Crystal  Space group  System  Theory  Remark  ΔE_sub [eV]
SnGe2SeTe2  P3m1  substitutional Sb on the Se site (SbSe), 1 out of 4  PW91  doubtful: it includes the strain energy of another functional's geometry  1.16
layered hexagonal AlN  P63/mmc  S substituting for N, 1 in 24  DFT (LDA)  doubtful: it includes the strain energy of another functional's geometry  5.84
Ga3As2Sb  P3m1  substitutional Sn on the Sb site (SnSb), 1 out of 4  PET-OMat-S (machine-learned potential)  -  0.59
Ge5C  I-4m2  substitutional Ga on the C site (GaC), 1 out of 5  DFT (LDA)  doubtful: it includes the strain energy of another functional's geometry  -3.15
Sb4Se3Te3  P-1  substitutional Br on the Se site (BrSe) (3-fold site), 1 out of 9  MACE-MPA-0 (machine-learned potential)  -  -0.61
rock-salt HfN  Fm-3m  O substituting for N, 1 in 16  WC  doubtful: it includes the strain energy of another functional's geometry  -0.63
PdPt3Ge2Si2  Pm  substitutional Ga on the Si site (GaSi) (8-fold site), 1 out of 8  DFT-r2SCAN  -  -0.37
niobium monophosphide  I41md  substitutional Ta on the Nb site (TaNb), 1 out of 18  DFT-r2SCAN  -  0.16
V3As2Se3  P-62m  Te substituting for As, 1 in 6  DFT-PBEsol  not the ground state  0.25
K4PCl  R-3m  substitutional C on the P site (CP), 1 out of 4  PET-OMAD-S (machine-learned potential)  -  5.44
D019 Ir3W  -  substitutional Re on the W site (ReW), 1 out of 6  SevenNet-0 (machine-learned potential)  -  0.80
rock-salt SiC  Fm-3m  N substituting for C, 1 in 27  DFT-PBE  doubtful: it includes the strain energy of another functional's geometry  -1.85